Computed values

- HfSiO4 (space group I4_1/amd), pair made of a substitutional lanthanum impurity at the hafnium site and the hydrogen interstitial (La_Hf–H_i), charge 0, atom: Si with 4 O at 1.58 to 1.70 Å, 2.2 Å from the defect: HSE06 ΔSCF on r2SCAN geometries (remark: such values missed their lab check; the frozen core may make Si's shifts 10 to 20% too large) core-level Si 2p binding-energy shift (relative to the perfect crystal) 0.47 eV
- Si4O5N2 on Si(001), Si atom (bonded to 1 O at 1.68 Å and 3 Si at 2.32 to 2.36 Å; bonded to the added O; 1.0 Å into the Si from the interface) at a Si dangling bond (backed by three Si, a centre of the Pb family) with added OH (charge 0; 0.7 Å into the Si from the interface) in a stack: r2SCAN ΔSCF on HSE06 geometries (remark: atoms' shifts narrowly missed their lab check; one small model of the interface; the frozen core made Si's shifts 12% too large in test molecules) core-level Si 2p binding-energy shift (relative to the mean line inside the Si without the defect) 0.62 eV
- alpha-Al2O3, pair made of a substitutional carbon impurity at the oxygen site and a substitutional silicon impurity at the aluminum site (C_O–Si_Al), charge -3, atom: Si with 1 C at 1.70 Å and 2 O at 1.80 Å, part of the defect: r2SCAN ΔSCF (remark: such values missed their lab check; the frozen core may make Si's shifts 10 to 20% too large) core-level Si 2p binding-energy shift (relative to Si on Al's site at charge +1) -6.41 eV, initial-state part of the Si 2p shift (relative to Si on Al's site at charge +1) -5.98 eV, final-state (screening) part of the Si 2p shift (relative to Si on Al's site at charge +1) -0.43 eV
- alpha-GaN, pair made of a substitutional calcium impurity at the gallium site and a substitutional silicon impurity at the gallium site (Ca_Ga–Si_Ga), charge 0, atom: Si with 4 N at 1.72 to 1.80 Å, part of the defect: r2SCAN ΔSCF (remark: such values missed their lab check; the frozen core may make Si's shifts 10 to 20% too large) core-level Si 2p binding-energy shift (relative to Si on Ga's site at charge +1) -0.57 eV, initial-state part of the Si 2p shift (relative to Si on Ga's site at charge +1) -0.59 eV, final-state (screening) part of the Si 2p shift (relative to Si on Ga's site at charge +1) 0.02 eV
- SiO2 on the polar faces of 4H-SiC, Si atom (bonded to 3 C at 1.75 to 1.80 Å; 3.6 Å from the defect's centre; 1.2 Å into the 4H-SiC from the interface at the Si face (0001) of 4H-SiC) at a C dangling bond (backed by three Si, a C adatom over a second-layer C) with N in place of the C (charge 0; 0.3 Å into the amorphous SiO2 from the interface at the Si face (0001) of 4H-SiC) in a stack: r2SCAN ΔSCF on HSE06 geometries (remark: atoms' shifts narrowly missed their lab check; one small model of the interface; atoms move off their sites; the frozen core made Si's shifts 12% too large in test molecules) core-level Si 2p binding-energy shift (relative to the mean line inside the 4H-SiC without the defect) 0.38 eV
- SiO2 on Si(001), Si atom (bonded to 1 O at 1.61 Å, 1 H at 1.70 Å and 2 Si at 2.29 Å; bonded to the added H; 1.0 Å into the Si from the interface) at a regular Si-Si bond with added H (charge +1; 0.1 Å into the Si from the interface) in a stack: HSE06 ΔSCF (remark: atoms' shifts narrowly missed their lab check; one small model of the interface; the passivant doesn't stay bonded at the defect; the named bond stays whole, and another breaks; the frozen core made Si's shifts 12% too large in test molecules) core-level Si 2p binding-energy shift (relative to the mean line inside the Si without the defect) 1.91 eV
- SiO2 on strained Si0.75Ge0.25(001) lattice-matched in plane to Si, Si atom (bonded to 3 O at 1.63 to 1.65 Å and 1 Si at 2.52 Å; 1.3 Å from the defect's centre; 4.7 Å into the amorphous SiO2 from the interface) at an O vacancy (charge 0; 5.6 Å into the amorphous SiO2 from the interface) in a stack: r2SCAN ΔSCF on HSE06 geometries (remark: atoms' shifts narrowly missed their lab check; one small model of the interface; the alloy is an ordered stand-in; the frozen core made Si's shifts 12% too large in test molecules) core-level Si 2p binding-energy shift (relative to the same atom without the defect) -0.66 eV
- diamond cubic Si (space group Fd-3m), Al on Si's site next to interstitial Ni, charge -1, atom: Si with 3 Si at 2.34 to 2.38 Å, 1 Ni at 2.37 Å and 1 Al at 2.48 Å, 2.4 Å from the defect: HSE06 ΔSCF on r2SCAN geometries (remark: such values missed their lab check; one k-point can split like atoms by about 0.3 eV; the frozen core may make Si's shifts 10 to 20% too large) core-level Si 2p binding-energy shift (relative to the perfect crystal) -0.75 eV
- 4H-SiC, pair made of a substitutional boron impurity at the carbon site and a substitutional chlorine impurity at the carbon site (B_C–Cl_C), 4H polytype, charge 0, on the C site with 4 Si at 1.88 to 1.90 Å and the C site with 4 Si at 1.89 Å, atom: Si with 2 C at 1.83 to 1.84 Å, 1 B at 1.85 Å and 1 Cl at 2.30 Å, 1.9 Å from the defect: PBEsol ΔSCF on r2SCAN geometries (remark: such values missed their lab check; the frozen core may make Si's shifts 10 to 20% too large; less sure, as charge may have moved towards the hole) core-level Si 2p binding-energy shift (relative to the same site in the perfect crystal) -0.01 eV, core-level Si 2p binding-energy shift (relative to the mean over Si's sites in the perfect crystal) 0.01 eV
- pseudomorphic Si0.5Ge0.5 on Si(001), Si atom (bonded to 2 Si at 2.38 Å and 1 Ge at 2.56 Å; 2.0 Å from the defect's centre; 0.7 Å into the Si from the interface) at a Si vacancy (charge -1; spin moment 1 μB; 0.7 Å into the Si0.5Ge0.5 from the interface) in a stack: HSE06 ΔSCF (remark: atoms' shifts narrowly missed their lab check; one small model of the interface; the mean of any spin-split line; includes a move of the unpaired electrons, which photoemission may not show; the frozen core made Si's shifts 12% too large in test molecules; includes this model's interface dipole) core-level Si 2p binding-energy shift (relative to the mean line inside the Si0.5Ge0.5 without the defect) -0.02 eV
- HfO2 on SiO2/Si(001), Si atom (bonded to 4 O at 1.61 to 1.63 Å; 3.0 Å from the defect's centre; 1.1 Å into the amorphous SiO2 from the SiO2/HfO2 interface nearest the channel's upper face) at an O vacancy (charge 0; 0.9 Å into the amorphous SiO2 from the SiO2/HfO2 interface nearest the channel's upper face) in a stack: HSE06 ΔSCF (remark: atoms' shifts narrowly missed their lab check; one small model of the interface; includes a wider rearrangement of the stack; its carriers may lie in a trap of the stack's own; atoms move off their sites; a lower structure may be missing; the frozen core made Si's shifts 12% too large in test molecules; not converged with the cell's size) core-level Si 2p binding-energy shift (relative to the same atom without the defect) 0.16 eV
- strained Si pseudomorphic on Si0.75Ge0.25(001), Si atom (bonded to 3 Si at 2.35 to 2.37 Å and 1 Ge at 2.40 Å; 2.4 Å from the defect's centre; 7.6 Å into the Si0.75Ge0.25 from the other interface) at interstitial H (charge -1; 7.7 Å into the Si0.75Ge0.25 from the interface) in a stack: HSE06 ΔSCF (remark: atoms' shifts narrowly missed their lab check; one small model of the interface; the frozen core made Si's shifts 12% too large in test molecules) core-level Si 2p binding-energy shift (relative to the same atom without the defect) -0.33 eV
- hexagonal La2O3 (space group P-3m1), Si on La's site next to Si on La's site, charge 0, atom: Si with 3 O at 1.72 to 1.81 Å and 1 La at 3.23 Å, part of the defect: HSE06 ΔSCF on r2SCAN geometries (remark: such values missed their lab check; the frozen core may make Si's shifts 10 to 20% too large) core-level Si 2p binding-energy shift (relative to Si on La's site at charge +1) -1.61 eV
- CuAu-I ordered InGaAs2 (space group P-4m2), Si on In's site next to a vacancy of Ga, In and Ga in alternate (001) planes (the real alloy is mostly random), charge -2, atom: Si with 4 As at 2.36 to 2.44 Å, part of the defect: r2SCAN ΔSCF (remark: such values missed their lab check; one k-point can split like atoms by about 0.3 eV; the frozen core may make Si's shifts 10 to 20% too large) core-level Si 2p binding-energy shift (relative to Si on Ga's site at charge +1) -0.89 eV, initial-state part of the Si 2p shift (relative to Si on Ga's site at charge +1) -0.90 eV, final-state (screening) part of the Si 2p shift (relative to Si on Ga's site at charge +1) 0.01 eV
- Si3N4 on the polar faces of GaN, Si atom (bonded to 4 N at 1.70 to 1.80 Å; 1.8 Å from the defect's centre; 2.6 Å into the amorphous Si3N4 from the interface at the Ga face (0001) of GaN) at an N dangling bond (backed by two Si) (charge -1; 3.2 Å into the amorphous Si3N4 from the interface at the Ga face (0001) of GaN) in a stack: r2SCAN ΔSCF on HSE06 geometries (remark: atoms' shifts narrowly missed their lab check; one small model of the interface; the defect has rebonded away from its first site; the frozen core made Si's shifts 12% too large in test molecules) core-level Si 2p binding-energy shift (relative to the same atom without the defect) -0.80 eV
- SiO2 on Si0.5Ge0.5(001) strained to Si, Si atom (bonded to 1 H at 1.46 Å and 3 O at 1.63 to 1.65 Å; bonded to the added H; 2.0 Å into the amorphous SiO2 from the interface) at interstitial H (charge -1; 2.0 Å into the amorphous SiO2 from the interface) in a stack: HSE06 ΔSCF (remark: atoms' shifts narrowly missed their lab check; one small model of the interface; the alloy is an ordered stand-in; the frozen core made Si's shifts 12% too large in test molecules; includes this model's interface dipole) core-level Si 2p binding-energy shift (relative to the mean line inside the Si0.5Ge0.5 without the defect) 2.66 eV